DFT results

compound; space group; method; computed smallest direct gap [eV]
GeSiN2O; Cc; HSE06@PBE; 5.419
Zr3Ge3Si6N16; P1; DFT (PBEsol); 2.793